First-principles data

HSE06+D3 predicts that LuFe2O4 (R-3m, rhombohedral) (remark: D3 may have made this false) has a site-resolved spin magnetic moment of Fe of 3.87 μ_B.